DFT results

With hybrid DFT (HSE06), we obtain for AgCrSnS4 (110) in Imma, no. 74 (outermost layer half a plane of Ag, subsurface S, from the bulk band edges) an IP of 6.2 eV.

Calculations on calcium magnesium orthosilicate olivine (110) (outermost layer SiO, subsurface 2 O and O, from the bulk band edges) with hybrid DFT (HSE06) yield an IP of 7.7 eV.

With DFT (r2SCAN), we obtain for Cu2GaBS4 (101) in I-4, no. 82 (outermost layer Cu, subsurface S, from the bulk band edges) an IP of 5.3 eV.

With r2SCAN+rVV10, we obtain for SrIn2Se4 (001) in Fddd, no. 70 (outermost layer half a plane of Se, subsurface In, In, 4 Se, In, In, 2 Se, 2 Sr, 2 Se, In, In, 4 Se, In, In, 2 Se and 2 Sr, from the bulk band edges) an IP of 6.5 eV.

Calculations on β-copper pyrophosphate (11-1) (outermost layer O, subsurface O, from the bulk band edges) with DFT (r2SCAN) yield an IP of 8.2 eV.

Calculations on Mg2Ge3O8 (111) in C2/m, no. 12 (outermost layer O, subsurface GeO, from the bulk band edges) with DFT (r2SCAN) yield an IP of 8.0 eV.

Calculations on the (001) surface plane of scandium(III) sulfide (Sc2S3) in Fddd, no. 70 (outermost layer ScS2, subsurface Sc2S2, from the bulk band edges) with DFT (r2SCAN) yield an IP of 5.5 eV.

Calculations on clathrate-I silicon (110) (outermost layer half a plane of Si, subsurface Si and 2 Si, from the bulk band edges) with DFT (r2SCAN) yield an IP of 5.7 eV. As measured, Si (Fd-3m) has an ionisation energy of 5.3 eV (single crystal, (110) face, clean reconstructed surface).

Calculations on BaDy2PdO5 (100) in P4/mbm, no. 127 (outermost layer Dy, subsurface 2 O, from the bulk band edges) with DFT (r2SCAN) (remark: 4f levels left out) yield an IP of 3.1 eV.

Calculations on BaGa2O3S (100) in Imm2, no. 44 (outermost layer Ba2O2, subsurface Ga2S, from the bulk band edges) with DFT (r2SCAN) yield an IP of 4.6 eV.

With DFT (r2SCAN), we obtain for K4Ti3S14 (11-1) in C2/c, no. 15 (outermost layer K, subsurface S, from the bulk band edges) an IP of 3.9 eV.

With r2SCAN+rVV10, we obtain for LiBaSb (10-10) in P6_3/mmc, no. 194 (outermost layer half a plane of Ba, subsurface LiSb, from the bulk band edges) an IP of 2.9 eV.

Calculations on the (100) surface of Sr3SiO in Pnma (ending in 2 Sr over Si, from the bulk band edges) with r2SCAN+rVV10 yield an IP of 1.8 eV.

Calculations on the (0001) surface plane of potassium phosphide (K3P) in P6_3/mmc, no. 194 (outermost layer K, subsurface KP, from the bulk band edges) with r2SCAN+rVV10 yield an IP of 2.2 eV.

Calculations on 2H delafossite silver indium oxide (21-30) (outermost layer AgO2, subsurface 2 In, from the bulk band edges) with DFT (r2SCAN) yield an IP of 5.3 eV.

With hybrid DFT (HSE06), we obtain for Na2S2O6·2H2O (011) in Pnma, no. 62 (outermost layer O, subsurface O and Na, from the bulk band edges) an IP of 8.4 eV.